Calculated properties

Compound, experiment, Theory, ΔH_f [eV atom⁻¹]
monoclinic Ga2S3, formation enthalpy -122.8 kcal/mol (298 K), r2SCAN+D4, -0.82